Computed values

bare Cu(100) surface, ordered monolayer of the thiol C6HF5S (R-SH → RS* + ½ H2, R = pentafluorophenyl), molecular coverage 3.94 nm⁻², 2 per periodic cell by BEEF-vdW on rev-vdW-DF2 geometries (remark: not checked against measurements) -> work function of the uncoated surface 4.77 eV
bare Ta(110) surface, ordered monolayer of the carboxylic acid C13H23F3O2 (R-COOH → RCOO* + ½ H2, R = 12,12,12-trifluorododecyl), molecular coverage 4.35 nm⁻², 1 per periodic cell by BEEF-vdW on rev-vdW-DF2 geometries (remark: not checked against measurements) -> work function of the uncoated surface 5.01 eV